Computed values

Formula, Symmetry, Method, Formation energy [eV per atom], experimental value
NbAg3Se4, I-43m, r²SCAN+rVV10, -0.3, -
CaBa8Te3O18, C2/c, DFT (r2SCAN), -2.5, -
Al2RhMg6, P-62m, DFT (r2SCAN), -0.2, -
CuCaGe, P4/nmm, r²SCAN+rVV10, -0.5, -
ThH2Br2, R-3m, optB86b-vdW, -1.2, -
Cd2Ca2N, P-3m1, DFT-PBE, -0.5, -
LuTcB4, Pmma, DFT (r2SCAN), -0.4, -
ZnLi2GeO4, Pc, r²SCAN+rVV10, -2.1, -
InZr3N, Imma, DFT-PBEsol, -1.0, -
CsIBr2, R-3m, DFT (r2SCAN), -1.1, -
KC2N2, Immm, HSE06+D3, -0.3, -
Al2CsOF5, Imma, hybrid DFT (HSE06), -3.4, -
Bi2Pd, I4/mmm, r²SCAN+rVV10, -0.2, -
YScS, P4/nmm, DFT (r2SCAN), -1.5, -
Hg2AgAsI2, I-42d, r²SCAN+D4, -0.2, -
Ir2CaSi2, I4/mmm, DFT-PBE, -0.9, -
Ru3WB8, Pmm2, DFT (r2SCAN), -0.3, -
CuPS, Pnma, DFT (r2SCAN), -0.3, -
HfBBr, P-3m1, r²SCAN+rVV10, -1.2, -
KNH2, P21/m, optB86b-vdW, -0.4, "formation enthalpy -128.9 kJ/mol (single crystal, 298 K)"
V2ZnGa4, P4/mbm, r²SCAN+rVV10, -0.3, -
NiSiF6, R-3, r²SCAN+U, -3.0, -
Cu2Ca2I, R-3m, DFT (r2SCAN), -0.6, -
InI, Immm, r²SCAN+rVV10, -0.4, InI (Cmcm): formation enthalpy -116.3 kJ/mol (298 K)
(NF3)(BrF5), Cm, r²SCAN+D4, -0.8, -
AuPd2Lu, I-4m2, DFT-PBEsol, -0.8, -
Na3NbO4, C2/m, DFT (r2SCAN), -2.4, -
Tl2PdNa, P4/mmm, DFT (r2SCAN), -0.2, -
ThH2I2, P-3m1, r²SCAN+D4, -1.1, -
AlCu5, P-62m, DFT (r2SCAN), -0.1, -
RuLa3, Pnma, DFT (r2SCAN), -0.2, -
PtV7, Pm-3, DFT (r2SCAN), -0.3, -